{"compound": "surface reaction BHCl_ads → BH_ads + Cl_ads on single-crystal Ru(0001)", "method": "harmonic transition-state theory on optB88-vdW//rev-vdW-DF2", "remark": "the same calculation in rev-vdW-DF2 missed its lab check on barriers", "log10 of the forward rate constant in s⁻¹ (200 °C)": 8.9, "log10 of the forward rate constant in s⁻¹ (300 °C)": 9.6, "log10 of the forward rate constant in s⁻¹ (400 °C)": 10.0, "log10 of the backward rate constant in s⁻¹ (300 °C, per site at unit coverages)": 4.6}
{"compound": "wurtzite GaN", "space_group": "P63mc", "system": "Hf on Ga's site, charge +1, no free-carrier scattering, 1e20 defects/cm³, averaged over directions", "method": "HSE06 (partly with r2SCAN force constants) + T-matrix and Boltzmann transport", "remark": "the same calculation in r2SCAN missed its lab check on dopants that give free carriers; from a small supercell, whose images affect the defect strongly", "lattice thermal conductivity at 300 K (with only the defect's mass change) [W/(m K)]": 119}
{"compound": "C1 Ge3 Lu5", "space_group": "P6_3/mcm, hexagonal", "system": "r2SCAN structure", "method": "LAK + Boltzmann transport with a constant mean free path", "remark": "the same calculation in r2SCAN missed its lab check; so anisotropic that a polycrystal's value can lie far from the mean", "apparent carrier density from the size of the mean Hall coefficient at 295 K [×10²² cm⁻³]": 2.95, "Hall mobility at 295 K per nm of mean free path [cm²/(V s)]": 0.767}
{"compound": "lutetium-doped ZrO2, monoclinic P21/c polymorph, 18.8% cation-site substitution, 4.69% of O sites vacant as compensation", "system": "stress-free, one quasi-random Zr26Lu6O61 cell", "method": "HSE06", "remark": "not checked against measurements; the monoclinic phase is strongly distorted", "mean optical permittivity": 4.30}